## perovskite CaTiO3 with 1 Sr for Ca and 1 Zr for Ti in 8 formula units, one quasi-random cell, stress-free, space group P1
r2SCAN+rVV10 results
remark: not checked against measurements
proportion of the valence band edge derived from oxygen states: 0.95
Ti weight at the conduction band minimum (CBM): 0.94

## Zr-site co-substituted BaZrO3 perovskite (1 Sc + 1 Ta, 8-f.u. cell), lowest-energy arrangement identified, zero stress, space group P4/mmm
r2SCAN+rVV10 results
remark: not checked against measurements; its symmetry isn't settled
proportion of the valence band edge derived from oxygen states: 0.99
Zr weight at the conduction band minimum (CBM): 0.53
Ta weight at the conduction band minimum (CBM): 0.37
O weight at the conduction band minimum (CBM): 0.06

## perovskite SrZrO3 with 1 Ga for Zr and 1 Ta for Zr in 8 formula units, lowest arrangement found, stress-free, space group P-1
r2SCAN+rVV10 results
remark: not checked against measurements
proportion of the valence band edge derived from oxygen states: 0.96
Zr weight at the conduction band minimum (CBM): 0.45
Ta weight at the conduction band minimum (CBM): 0.42
O weight at the conduction band minimum (CBM): 0.08

## perovskite-phase LaLuO3, film orientation (110), biaxial strain -2%, space group Pnma (No. 62)
r2SCAN+rVV10 results
remark: not checked against measurements; 4f levels left out
proportion of the valence band edge derived from oxygen states: 0.93
proportion of the valence band edge derived from lutetium states: 0.05
La weight at the conduction band minimum (CBM): 0.68
Lu weight at the conduction band minimum (CBM): 0.29

## perovskite SrZrO3 with 1 Zn for Zr and 2 Ta for Zr in 8 formula units, lowest arrangement found, stress-free, space group P-1
r2SCAN+rVV10 results
remark: not checked against measurements
proportion of the valence band edge derived from oxygen states: 0.72
proportion of the valence band edge derived from zinc states: 0.24
Zr weight at the conduction band minimum (CBM): 0.46
Ta weight at the conduction band minimum (CBM): 0.42
O weight at the conduction band minimum (CBM): 0.07
Sr weight at the conduction band minimum (CBM): 0.05

## (001)-oriented SrTiO3/SrHfO3 perovskite superlattice, 2 and 2 cation planes in turn, stress-free, space group Pmc21
r2SCAN+rVV10 results
remark: not checked against measurements
proportion of the valence band edge derived from oxygen states: 0.97
Ti weight at the conduction band minimum (CBM): 0.85
O weight at the conduction band minimum (CBM): 0.12

## defective anatase TiO2 (12 f.u. cell, 4 Ti → Sb, 1 Ti vacancy), minimum-energy configuration among those examined, symmetry P1, at zero applied stress
r2SCAN+rVV10 results
remark: not checked against measurements
proportion of the valence band edge derived from oxygen states: 0.95
Ti weight at the conduction band minimum (CBM): 0.91
O weight at the conduction band minimum (CBM): 0.07

## Sc-doped CaTiO3 perovskite with 1 Sc on Ti sites and 1 interstitial hydrogen per 8 f.u., minimum-energy configuration among those examined, symmetry P1, at zero applied stress
r2SCAN+rVV10 results
remark: not checked against measurements
proportion of the valence band edge derived from oxygen states: 0.96
Ti weight at the conduction band minimum (CBM): 0.95